| formula | case | functional | remark | log10 of the rate constant in s⁻¹ for reaction from the adsorbed state at 25 °C | log10 of the rate constant in s⁻¹ for reaction from the adsorbed state at 250 °C | log10 of the rate constant in s⁻¹ for reaction from the adsorbed state at 600 °C |
|---|---|---|---|---|---|---|
| amorphous SiO2 with 1.4 free OH per nm² | etch step (*O)SiF3 + HF(g) + HF(g) → *OH + HF(g) + SiF4(g) (HF breaking the last Si-O back bond, with a second HF as the proton's relay; once the site has reacted with 2 HF), at the Si that starts bonded to F at 1.56, F at 1.57, F at 1.58 and O at 1.59 Å, whose 1.59 Å bond breaks, 1.45 nm² cell | transition-state theory on RPBE//r2SCAN+rVV10 | r2SCAN+rVV10 missed its lab check on barriers; a higher saddle may lie on the way; one patch of a glass that a learned potential made; one site of one small amorphous model; the surface is metastable, as it has a lower form | -10.7 | -1.2 | 3.8 |